{"formula": "low-density a-InGaZnO4 (ρ = 4.75 g/cm³)", "case": "11 O atoms (those within 4 Å of the defect) at interstitial H (charge -1; as H on metal; nearest metals In at 1.8 Å, Ga at 3.0 Å, Ga at 3.0 Å, In at 3.0 Å and Zn at 3.1 Å)", "xc": "r²SCAN", "remark": "not checked against measurements; a learned potential made the glass; usually not the lowest form at this charge; without the cell's charged background, about 0.2 eV higher per unit of positive charge", "mean initial-state O 1s core-level shift (CLS) in binding energy vs. the same atoms without the defect [eV]": -0.23}
{"formula": "amorphous indium-zinc oxide (1:5 In:Zn)", "case": "13 non-hydroxyl O atoms (those within 4 Å of the defect) at interstitial H (charge +1; as a hydroxyl; nearest metals Zn at 2.4 Å, Zn at 2.5 Å, Zn at 2.6 Å, Zn at 2.6 Å and Zn at 2.7 Å)", "xc": "r²SCAN", "remark": "not checked against measurements; a learned potential made the glass; includes a lasting rearrangement of the glass; without the cell's charged background, about 0.2 eV higher per unit of positive charge", "mean initial-state O 1s core-level shift (CLS) in binding energy vs. the same atoms without the defect [eV]": -0.01}